When the etch step *Zn + *OH + HF(g) + H2O(g) → *Zn-F + H2O(g) + H2O(g) (HF turning OH into H2O, with H2O as the proton's relay) on hydroxylated wurtzite ZnO(0001) with 5.6 bridging OH per nm² (1.08 nm² cell) is calculated with r2SCAN+rVV10 (remark: other bonds change too; the polar slab has an unscreened field; the saddle covers only a later part of the step), the Zn-F distance at the transition state (a bond that the reaction forms) is 2.20 Å, the O-H distance at the TS (shorter of the two bonds formed) is 0.98 Å, the transition-state O-H distance, longer of the two bonds made is 0.98 Å, the fluorine–hydrogen separation in the transition state for the bond that breaks is 1.82 Å, the oxygen–hydrogen separation in the transition state for the bond that breaks is 1.84 Å and the O-Zn distance at the transition state (a bond that the reaction breaks, shortest of 3) is 2.07 Å.